r²SCAN+U predicts that the (010) facet of AlMnO6Te [C2/c] (Al termination above 2 O and TeO2, from the bulk band edges) has an E$_{vac}$ − E$_{VBM}$ of 6.65 eV. HSE predicts that the (0001) surface plane of hexagonal lithium barium antimonide LiBaSb [P6$_{3}$/mmc, #194] (half a plane of Ba termination above LiSb, from the bulk band edges) (remark: The ionisation energy lies outside the usual range, so it may be wrong) has an E$_{vac}$ − E$_{VBM}$ of 1.73 eV. HSE predicts that the (10-10) surface of SrAs2O6 [P63/mcm] (ending in half a plane of SrO2 over As, from the bulk band edges) has an E$_{vac}$ − E$_{VBM}$ of 8.26 eV. HSE gives the (011) surface plane of monoclinic lanthanum yttrium oxide LaY$_{15}$O$_{24}$ [C2, #5] (3 O termination above 6 O, from the bulk band edges) an E$_{vac}$ − E$_{VBM}$ of 6.69 eV. r²SCAN+rVV10 gives the (110) surface plane of monoclinic rubidium indium sulfide RbInS$_{2}$ [C2/c, #15] (In termination above 2 S and S, from the bulk band edges) an E$_{vac}$ − E$_{VBM}$ of 5.66 eV. HSE gives the (10$\bar{1}$1) surface plane of trigonal calcium magnesium manganese fluoride CaMgMnF$_{6}$ [P$\bar{3}$1c, #163] (F termination above Mg (out of MgF) and F, from the bulk band edges) an E$_{vac}$ − E$_{VBM}$ of 7.56 eV. HSE gives the (110) surface plane of orthorhombic SrLa$_{3}$MgAlO$_{8}$ [Amm2, #38] (SrLa$_{3}$MgAlO$_{8}$ termination above SrLa$_{3}$MgAlO$_{8}$, from the bulk band edges) an E$_{vac}$ − E$_{VBM}$ of 5.08 eV. r²SCAN predicts that the (0001) surface of CaRu2O6 [P-31m] (ending in half a plane of Ca over 3 O, from the bulk band edges) has an E$_{vac}$ − E$_{VBM}$ of 6.64 eV. r²SCAN predicts that the (10-1) surface of Ca4Ru2O9 [P21/c] (ending in O over Ca3O, from the bulk band edges) has an E$_{vac}$ − E$_{VBM}$ of 4.27 eV. r²SCAN predicts that the (100) surface of Ca2ZrS4 [Pbam] (ending in S over S and Ca, from the bulk band edges) has an E$_{vac}$ − E$_{VBM}$ of 5.74 eV. HSE predicts that the (100) surface plane of orthorhombic potassium vanadium oxide KVO$_{3}$ [Pbcm, #57] (O termination above O, V and O, from the bulk band edges) has an E$_{vac}$ − E$_{VBM}$ of 9.69 eV. HSE predicts that the (100) surface plane of monoclinic CaLa$_{2}$B$_{10}$O$_{19}$ [C2, #5] (B termination above O, from the bulk band edges) has an E$_{vac}$ − E$_{VBM}$ of 7.92 eV. HSE predicts that the (010) surface of GaSbO4 [Cmmm] (ending in O over GaSbO2, from the bulk band edges) has an E$_{vac}$ − E$_{VBM}$ of 9.07 eV. r²SCAN predicts that the (010) surface plane of orthorhombic calcium niobium oxide CaNb$_{2}$O$_{6}$ [Pbcn, #60] (2 O termination above 2 O and 2 O, from the bulk band edges) has an E$_{vac}$ − E$_{VBM}$ of 7.89 eV. HSE predicts that the (110) surface plane of monoclinic Cu$_{2}$ZnSiSe$_{2}$S$_{2}$ [C2, #5] (half a plane of Zn termination above S, from the bulk band edges) has an E$_{vac}$ − E$_{VBM}$ of 5.83 eV. HSE predicts that the (0001) surface plane of trigonal calcium vanadium oxide Ca$_{4}$V$_{2}$O$_{9}$ [P$\bar{3}$c1, #165] (Ca termination above 3 O, from the bulk band edges) has an E$_{vac}$ − E$_{VBM}$ of 4.52 eV.